crystal	symmetry	method	result
La3Pd8Cu	No. 160	r2SCAN meta-GGA	nearest-neighbour Pd–Pd distance 2.70 Å; nearest-neighbour Pd–Cu distance 2.75 Å; nearest-neighbour La–Pd distance 2.98 Å
Mn2Pt6B	Fm-3m	r2SCAN meta-GGA	nearest-neighbour Pt–B distance 2.08 Å; nearest-neighbour Mn–Pt distance 2.85 Å
Ti3Si	No. 59	r2SCAN meta-GGA	nearest-neighbour Ti–Ti distance 2.67 Å; nearest-neighbour Ti–Si distance 2.69 Å
Li2PaPuSe4	No. 10	r2SCAN meta-GGA	nearest-neighbour Li–Se distance 2.83 Å; nearest-neighbour Pa–Se distance 2.89 Å; nearest-neighbour Pu–Se distance 2.94 Å
Pd2AuGe4	No. 166	r2SCAN meta-GGA	nearest-neighbour Pd–Ge distance 2.53 Å; nearest-neighbour Au–Ge distance 2.73 Å
PuPd6Hg	No. 123	r2SCAN meta-GGA	nearest-neighbour Pd–Pd distance 2.86 Å; nearest-neighbour Pu–Pd distance 2.86 Å; nearest-neighbour Pd–Hg distance 2.88 Å
K2LiCu2Cl6	No. 12	r2SCAN+rVV10	nearest-neighbour Cu–Cl distance 2.17 Å; nearest-neighbour Li–Cl distance 2.52 Å; nearest-neighbour K–Cl distance 3.11 Å
MgZrSe3	No. 11	r2SCAN+rVV10	nearest-neighbour Mg–Se distance 2.60 Å; nearest-neighbour Zr–Se distance 2.60 Å
rhombohedral Dy2Zn17	-	r2SCAN meta-GGA	nearest-neighbour Zn–Zn distance 2.51 Å; nearest-neighbour Dy–Zn distance 3.06 Å
C13H16O5	C2	r2SCAN+rVV10	nearest-neighbour H–O distance 0.97 Å; nearest-neighbour C–H distance 1.08 Å; nearest-neighbour C–C distance 1.39 Å; nearest-neighbour C–O distance 1.41 Å
Rb2KAgO2	Pnnm	r2SCAN+rVV10	nearest-neighbour Ag–O distance 2.02 Å; nearest-neighbour Rb–O distance 2.71 Å; nearest-neighbour K–O distance 2.81 Å
Tl3P11	Cm	r2SCAN+rVV10	nearest-neighbour P–P distance 2.16 Å; nearest-neighbour Tl–P distance 2.82 Å
C32H26N2	No. 2	r2SCAN+rVV10	nearest-neighbour C–H distance 1.08 Å; nearest-neighbour C–N distance 1.30 Å; nearest-neighbour C–C distance 1.38 Å
Mg2RuRhAs2	No. 72	r2SCAN meta-GGA	nearest-neighbour Ru–As distance 2.48 Å; nearest-neighbour Rh–As distance 2.57 Å; nearest-neighbour Mg–As distance 2.70 Å
AgAu3Zn4	R-3m	r2SCAN meta-GGA	nearest-neighbour Au–Zn distance 2.68 Å; nearest-neighbour Ag–Zn distance 2.74 Å
SrLa2Sn2	P4/mbm	r2SCAN meta-GGA	nearest-neighbour La–Sn distance 3.32 Å; nearest-neighbour Sr–Sn distance 3.38 Å
TlMoF4	No. 15	r2SCAN+U	nearest-neighbour Mo–F distance 2.04 Å; nearest-neighbour Tl–F distance 2.57 Å
Ba2EuPoO6	C2/m	r2SCAN meta-GGA	nearest-neighbour Po–O distance 2.11 Å; nearest-neighbour Eu–O distance 2.27 Å; nearest-neighbour Ba–O distance 2.67 Å
La4Mo2O11	P42/n	r2SCAN+U	nearest-neighbour Mo–O distance 1.85 Å; nearest-neighbour La–O distance 2.36 Å
Y10Mg3Ru	No. 194	r2SCAN meta-GGA	nearest-neighbour Y–Ru distance 2.80 Å; nearest-neighbour Y–Mg distance 3.13 Å
Hf2ZrNi9	No. 123	r2SCAN meta-GGA	nearest-neighbour Hf–Ni distance 2.61 Å; nearest-neighbour Ni–Ni distance 2.61 Å; nearest-neighbour Zr–Ni distance 2.62 Å
Y4AuPSe2	No. 10	r2SCAN meta-GGA	nearest-neighbour Y–P distance 2.82 Å; nearest-neighbour Y–Au distance 2.88 Å; nearest-neighbour Y–Se distance 2.91 Å
Ba4AsNI2	P2/m	r2SCAN+rVV10	nearest-neighbour Ba–N distance 2.79 Å; nearest-neighbour Ba–As distance 3.16 Å; nearest-neighbour Ba–I distance 3.57 Å
La5Bi2O12	C2/m	r2SCAN meta-GGA	nearest-neighbour Bi–O distance 2.12 Å; nearest-neighbour La–O distance 2.42 Å
C7H8N2OS2	No. 2	r2SCAN+rVV10	nearest-neighbour H–N distance 1.03 Å; nearest-neighbour C–H distance 1.08 Å; nearest-neighbour C–N distance 1.29 Å; nearest-neighbour C–O distance 1.35 Å; nearest-neighbour C–S distance 1.67 Å
Ag6TcBr12	No. 148	r2SCAN+rVV10	nearest-neighbour Tc–Br distance 2.51 Å; nearest-neighbour Ag–Br distance 2.64 Å
SrCaPd2Sn4	Amm2	r2SCAN meta-GGA	nearest-neighbour Pd–Sn distance 2.77 Å; nearest-neighbour Ca–Pd distance 3.14 Å; nearest-neighbour Sr–Pd distance 3.15 Å
Ba3RhAu2	No. 62	r2SCAN meta-GGA	nearest-neighbour Rh–Au distance 2.77 Å; nearest-neighbour Ba–Rh distance 3.08 Å
Cs2RhBr4F2	I4/mmm	r2SCAN+rVV10	nearest-neighbour Rh–F distance 1.92 Å; nearest-neighbour Rh–Br distance 2.48 Å; nearest-neighbour Cs–Br distance 3.66 Å
CaMg9Au2	No. 141	r2SCAN meta-GGA	nearest-neighbour Mg–Au distance 2.84 Å; nearest-neighbour Mg–Mg distance 2.92 Å; nearest-neighbour Ca–Mg distance 3.65 Å
EuIr2	No. 227	r2SCAN meta-GGA	nearest-neighbour Ir–Ir distance 2.69 Å; nearest-neighbour Eu–Ir distance 3.16 Å
Fe2Co3Ir4	No. 12	r2SCAN meta-GGA	nearest-neighbour Fe–Co distance 2.47 Å; nearest-neighbour Fe–Ir distance 2.55 Å; nearest-neighbour Co–Ir distance 2.58 Å